compound  case  functional  result
isolated neutral Mg–Fe diatomic system  lowest-lying state found, unrestricted orbitals  scalar-relativistic r²SCAN  ⟨S²⟩ value at R = 0.45 Å 0.00; ⟨S²⟩ value at R = 0.5 Å 0.00; ⟨S²⟩ value at R = 0.6 Å 0.00; ⟨S²⟩ value at R = 0.7 Å 0.00; ⟨S²⟩ value at R = 0.8 Å 0.00; ⟨S²⟩ value at R = 0.9 Å 0.00
isolated neutral Rb–Sr diatomic system  lowest-lying state found, unrestricted orbitals  scalar-relativistic r²SCAN  ⟨S²⟩ value at R = 1.3 Å 1.28; ⟨S²⟩ value at R = 1.4 Å 0.94; ⟨S²⟩ value at R = 1.5 Å 0.76; ⟨S²⟩ value at R = 1.6 Å 0.76; ⟨S²⟩ value at R = 1.8 Å 0.76; ⟨S²⟩ value at R = 2 Å 0.80
neutral Sr atom interacting with a second neutral Sr atom in vacuum  lowest-lying state found, unrestricted orbitals  scalar-relativistic r²SCAN  ⟨S²⟩ value at R = 0.3 Å 1.00; ⟨S²⟩ value at R = 0.35 Å 0.00; ⟨S²⟩ value at R = 0.4 Å 0.00; ⟨S²⟩ value at R = 0.45 Å 0.00; ⟨S²⟩ value at R = 0.5 Å 2.00; ⟨S²⟩ value at R = 0.6 Å 0.00
isolated neutral Mo–Au diatomic system  lowest-lying state found, unrestricted orbitals  scalar-relativistic r²SCAN  ⟨S²⟩ value at R = 2.4 Å 8.79